DFT results

## hydrogen-covered 2×1 silicon (001) surface, band of the scissor of SiH2 bonded to two Si (one mode per cell) at the reacting site before the step H* + H* → H2(g) (with both atoms from the first of two neighbouring top atoms that aren't dimerised (SiH-H and GeH-H); each site atom also has an outer H), 2.4 nm² cell
PBEsol results
remark: not checked against measurements; rough, from few k-points
infrared intensity (per cell, summed over both in-plane directions): 7.5 km/mol

## β-Si3N4(0001) (NH2: 6.0 nm⁻², NH: 6.0 nm⁻²), band of the bend of NH bonded to two Si (the 4th highest in wavenumber of 4 such; one mode per cell) at the reacting site after the step N-HfCl3* + NH3 → N-HfCl2(NH2)* + HCl (earlier: HfCl4 binds at N-H and loses Cl as HCl), 1.5 nm² cell
r2SCAN+rVV10 results
remark: not checked against measurements; the product may have lower forms; less sure, as it couples to atoms that were held
infrared intensity (per cell, field normal to the surface): 5.1 km/mol